DFT results

formula, space group, system, method, remark, result
LiMgAlF₆, No. 149, -, "r2SCAN, with faces that PET-OMat relaxed and DFT didn't", -, "E_f of a 5 nm particle (ML-relaxed slabs, no DFT relaxation) -3.655 eV atom⁻¹"
Li₄Mg₃O₅, No. 166, -, r2SCAN meta-GGA, -, self-trapping energy of the hole polaron 0.49 eV; hole polaron level above the VBM 1.38 eV
K5AlO4, I222, -, r2SCAN meta-GGA, -, mean atomic volume 19.2 Å³/atom
C15 HoAl₂, -, -, r2SCAN meta-GGA, -, E_f -0.58 eV atom⁻¹
Hf₂Tl₂B, No. 164, face: (0 0 1), "r2SCAN, with faces that PET-OMat relaxed and DFT didn't", -, "E_f of a 5 nm particle (ML-relaxed slabs, no DFT relaxation) -0.173 eV atom⁻¹"
Zn-doped GaAs (10^17 cm⁻³) grown at 800 °C with an anion share of 0, -, -, VASP (PBEsol with hybrid band edges), -, common logarithm of the number of holes per cubic centimeter 17.00; thermal ionisation energy of the acceptor 0.0223 eV; log₁₀ of the concentration of compensating charges in cm⁻³ 12.74; log10 of the solubility limit in cm⁻³ 19.18; supersaturation (μ − μ_sat) -0.892 eV
ErYRu₂, No. 225, -, r2SCAN meta-GGA, 4f levels left out, calculated energy gap 0.00 eV
Ge in FER-type silica with 2 Ge, -, -, r2SCAN-D4, -, CH₃CN binding strength 67.7 kJ/mol; volumetric mass density 2.05 g/cm3; diameter of the largest sphere that can pass through the pores 4.1 Å
Fe₂AlSi₃, No. 129, (001) slab, r2SCAN meta-GGA, -, "Ead (intact H₂, r2SCAN) -0.26 eV"
NbOBr2F, Cmcm, -, r2SCAN+rVV10, -, mean atomic volume 23.9 Å³/atom
CsICl₂, No. 166, -, r2SCAN meta-GGA, -, high-frequency dielectric constant ε∞ (r2SCAN) 3.36
Ho2IrPt, P4/mmm, -, r2SCAN meta-GGA, 4f moments left out; the magnetic order is undecided, maximum magnetic moment on an individual atom 0.23 μB; net magnetization 0.00 T; modulus of the electron spin polarization P(EF) 0.0 %; ferromagnetic stabilization energy relative to the lowest competing magnetic order -2 meV per magnetic atom
Ir3Be2, I4/mmm, (001) surface, "learned potential, on a structure that it relaxed and DFT didn't", -, "ΔE_N* (MLFF energy and relaxation, not DFT-relaxed) -0.15 eV; ΔE_O* (MLFF energy and relaxation, not DFT-relaxed) -0.08 eV; nitrogen adsorption energy minus oxygen adsorption energy from a machine-learning force field (MLFF), on an MLFF-optimised structure not optimised by DFT -0.07 eV"
Nd₂O₂Se, No. 139, -, r2SCAN meta-GGA, -, E_f -3.27 eV atom⁻¹
CsLiS, No. 129, -, r2SCAN+rVV10, -, mass per unit volume 3.75 g/cm3; ΔE vs. competing phases -23 meV per atom; crystal binding energy relative to isolated atoms 3.24 eV atom⁻¹
NbSiAs, No. 63, -, DFT (PBE), -, E_f -0.42 eV atom⁻¹
AuPb2, I4/mcm, (100) surface, DFT (PBE), -, γ_surf 0.44 J/m²
ThPb, No. 225, -, r2SCAN meta-GGA, -, E_f -0.48 eV atom⁻¹
Pd₈SbP, No. 81, -, r2SCAN meta-GGA, -, net spin moment 0.00 Bohr magnetons per atom
Ir contact on (110)-oriented GaP, -, -, our DFT code (PBE), -, Schottky barrier height for electrons 1.43 eV; log10 of the gap-state density at midgap 14.53 per eV and cm²; interfacial separation energy 5.07 J/m²
ZrFeAs, No. 189, compare: mixture, RPBE against the same mixture, -, RPBE formation energy with respect to the mixture of competing phases 31 meV per atom
HfNF, No. 43, -, HSE06 hybrid DFT, -, calculated smallest valence-to-conduction band separation at the same k-point 4.53 eV
Sr₂AlAsO₆, No. 225, -, r2SCAN+rVV10, -, mass per unit volume 5.82 g/cm3; ΔE vs. competing phases 86 meV per atom; crystal binding energy relative to isolated atoms 5.55 eV atom⁻¹
Na-doped Cu₂O (10^18 cm⁻³) grown at 880 °C with an anion share of 0.5, -, -, HSE06 defect energies with PBEsol corrections, -, thermal ionisation energy of the acceptor 0.145 eV; log₁₀ of the concentration of compensating charges in cm⁻³ 13.92
Ni₃Sb₂Se₂, No. 164, -, r2SCAN meta-GGA, -, E_f -0.25 eV atom⁻¹
SbB₃O₆, No. 5, -, HSE06 hybrid DFT, -, calculated energy gap 5.32 eV
GdAl, No. 63, -, r2SCAN meta-GGA, -, net spin moment 0.00 Bohr magnetons per atom
ZnO, -, (101̄0) slab, r2SCAN+rVV10, -, γ_surf 1.30 J/m²
B₂SeS, No. 160, -, rev-vdW-DF2, -, net spin moment 0.00 Bohr magnetons per atom
ZnBe₂O₃, No. 36, (010) slab, r2SCAN meta-GGA, -, ionization potential (IP) 6.75 eV
Ta₂Pd, No. 129, -, r2SCAN meta-GGA, -, net spin moment 0.00 Bohr magnetons per atom
K₂CdP₂O₇, No. 113, -, r2SCAN meta-GGA, -, E_f -2.32 eV atom⁻¹